Computed values

compound & space group & theory & bulk modulus B [GPa] \\
\hline
PdInSn & P6_3mc, #186 & PET-OMat-S (machine-learned potential) & 62 \\
CrSn2 & I4/mmm, #139 & LDA & 118 \\
NaTl2InBr4 & P2/m, #10 & PET-MAD-S 1.6 (machine-learned potential) & 20 \\
Al2GaSbAs2 & P1 & PBEsol & 64 \\
Mg3SnSe4 & Cmmm, #65 & PET-OMAD-S (machine-learned potential) & 60 \\
HfTiMnIr & P4mm, #99 & PBEsol & 215 \\
MgAg2SbS4 & I-42m, #121 & PET-OMat-S (machine-learned potential) & 49 \\
TlNaTeBr4Cl2 & C2, #5 & HSE12 & 11 \\
ScRh3B2 & P6/mmm, #191 & PBEsol & 240 \\
A15 V3Ni & - & r2SCAN & 215 \\
PtTeSe4 & C2/m, #12 & r2SCAN+rVV10 & 35 \\
Ta3MoV2C6 & P4mm & PBEsol & 333 \\
SrCaS2 & R-3m, #166 & MACE-MPA-0 (machine-learned potential) & 54 \\
ScGaAlN3 & P63mc & PBEsol & 172 \\
Y2GaC & R-3m & PBEsol & 70 \\
Ba2PI & R-3m, #166 & PET-OMat-S (machine-learned potential) & 24 \\
CsVS3 & C222_1, #20 & PBEsol & 23 \\
IrNi2MgB & P4/mmm, #123 & PBEsol & 190 \\
K2BaW2O8 & R-3m, #166 & HISS & 36 \\
palladium silicide (Pd2Si) & P4/nmm, #129 & MACE-MPA-0 (machine-learned potential) & 166 \\
ZrTi4NbN6 & P3m1 & PET-OMAD-S (machine-learned potential) & 262 \\
VHfS3Se & P3m1, #156 & rVV10 & 40 \\
In5GaN5As & P3m1, #156 & MACE-MPA-0 (machine-learned potential) & 96 \\
Cd2Hg3STe4 & Cm, #8 & PBEsol & 44 \\
Ti4TaNbMo6 & Cm & PET-OMat-S (machine-learned potential) & 183 \\
BaCa5Ga2O2 & I4/mmm, #139 & HSE06 & 48 \\
PbB2SO2F2 & Cm, #8 & rVV10 & 50 \\
Cs2RbKS2 & P-4m2, #115 & PBEsol & 17 \\
Ti3WRu2 & P4/mmm, #123 & PBEsol & 224 \\
NiCuIn4 & P4/mmm, #123 & PET-OMat-S (machine-learned potential) & 61 \\
NaSrSeCl & R3m, #160 & PET-OMat-S (machine-learned potential) & 20 \\
CdHg2ZnTe3S & Cm, #8 & Stillinger-Weber (force field) & 50 \\